DFT results

| Formula | Symmetry | Case | lab value | Theory | Remark | Result |
|---|---|---|---|---|---|---|
| AgErSi | P$\bar{6}$2m | - | - | PBEsol+SOC | - | magnetic moment per atom 0.85 μ_B/atom |
| GeSi$_8$C(11$\bar{2}$0) surface | R3m | slab thickness = 3.7 Å | - | HSE06 hybrid DFT | - | calculated band gap E$_g$ 1.06 eV |
| WTaCN | P$\bar{6}$m2 | - | - | HSEsol | - | density of states N(E) averaged over approximately E$_F$ ± 0.4 eV 0.118 states/eV per atom |
| RuTa$_{11}$(001) surface | Immm | slab thickness = 6.9 Å | - | HSE06 hybrid DFT | doubtful: it includes the strain energy of another functional's geometry | specific surface energy 2.87 J m-2 |
| Al$_4$Cu$_2$WNb$_2$ | Cm | - | - | r2SCAN meta-GGA | - | average distance d$_{avg}$ from W to the 14 nearest atoms 2.801 Å; average distance d$_{avg}$ from Nb to the 14 nearest atoms 2.893 Å |
| CuNi$_5$(11$\bar{2}$0) surface | P$\bar{6}$m2 | slab thickness = 3.7 Å | - | DFT (PBEsol) | - | magnetic moment per atom 0.59 μ_B/atom |
| BiYO$_2$F$_2$ | P$\bar{4}$m2 | neutral bismuth vacancy, 24-atom simulation cell | - | r2SCAN meta-GGA | - | total spin moment m$_s$ of the cell 1 μB; maximum local spin moment 0.091 μB |
| Zn$_8$RhMg$_3$ | R3m | - | - | DFT (PBEsol) | - | isotropic shear modulus μ (Hill approximation) 57.94 GPa; modulus of elasticity (Hill average) 144.2 GPa; C$_{11}$ 169.4 GPa; C$_{12}$ 61.94 GPa; C$_{13}$ 51.78 GPa; C$_{33}$ 177.5 GPa |
| C11b Cr2Al | I4/mmm | Mo substituting for Cr, 25% Mo | - | DFT (PBEsol) | - | density of states N(E) averaged over approximately E$_F$ ± 0.4 eV 0.773 states/eV per atom |
| BiHfSr$_2$O$_6$(010) surface | P2$_1$/c | slab thickness = 11.9 Å | - | HSE12+SOC | - | calculated direct band gap 3.272 eV |
| Ag2MnCr2S6 | C2/m | - | - | r2SCAN meta-GGA | - | magnetic moment per atom 0.82 μ_B/atom |
| BaSrPdAl | R3m | Ni substituting for Al, 1 in 7 | - | PET-OMat-S (machine-learned potential) | - | substitution energy 0.52 eV |
| ordered WS$_{1.5}$Te$_{0.5}$ | C2/m | - | - | GW (G₀W₀@r2SCAN) | - | calculated band gap E$_g$ 1.06 eV |
| L10 MnNi | - | - | MnNi (L1_0, P4/mmm): band gap = 0 eV (a metal, no gap) | mBEEF | - | calculated band gap E$_g$ 0.00 eV |
| NbVO$_4$(110) surface | C2/c | slab thickness = 8.8 Å | - | r2SCAN+D3(BJ)-ATM | - | ionization energy 4.75 eV |
| orthorhombic MgGeN$_2$ | - | tantalum at the germanium position, sublattice concentration 1/8 | - | r2SCAN+rVV10 | - | total spin moment m$_s$ of the cell 0.926 μB; maximum local spin moment 0.531 μB |
| La8Ag2Al | C2/m | - | - | optB86b-vdW | doubtful: it includes the strain energy of another functional's geometry | formation energy per atom -0.15 eV/atom |
| ordered Mg$_{0.25}$Cd$_{0.75}$S$_{0.5}$Se$_{0.5}$ | Cm | - | - | HSE06 hybrid DFT | - | cell length a 7.311 Å; cell length b 4.220 Å; lattice parameter c 13.97 Å; density ρ 4.568 g/cm³; mean nearest-neighbor separation 2.548 Å; average distance d$_{avg}$ from Mg to the 4 nearest atoms 2.541 Å |
| Ni8CuAg5 | Amm2 | - | - | r2SCAN meta-GGA | - | average volume per atom 13.0 Å³ per atom |
| In$_5$CuS$_4$Se$_4$ | P$\bar{4}$2m | neutral selenium vacancy, supercell size: 28 atoms, reference: pure elements | - | HSE06 hybrid DFT | doubtful: it includes the strain energy of another functional's geometry | E$_{form}$ 2.03 eV |
| Al$_2$CuIrRu$_2$ | P4/mmm | - | - | PET-MAD-S 1.6 (machine-learned potential) | - | C$_{44}$ 133.6 GPa; Poisson's ratio (Voigt–Reuss–Hill average) 0.296; v$_L$ (polycrystal) 5.665 km s⁻¹; shear sound speed (polycrystalline) 3.047 km s⁻¹; elastic Debye temperature θ$_D$ 428.8 K |
| orthorhombic AlYO$_3$ | - | chromium at the aluminum position, sublattice concentration 1/8 | - | HSE06 hybrid DFT | - | cell length a 5.354 Å; cell length b 7.382 Å; lattice parameter c 5.176 Å; ⟨d⟩ from the doped site to its 6 NNs 1.965 Å; volumetric strain based on volume per atom 0.993 % |
| SnRu$_2$Cr | R$\bar{3}$m | iron at the chromium position, sublattice concentration 1/8 | - | r2SCAN meta-GGA | doubtful: the average over energy may be far from the value at the Fermi level itself, and can even change the other way | density of states N(E) averaged over approximately E$_F$ ± 0.4 eV 0.281 states/eV per atom |
| SnZrO3 | R-3 | sheet, 1 layer | - | HSE06 hybrid DFT | doubtful: it includes the strain energy of another functional's geometry | formation energy per atom -2.60 eV/atom |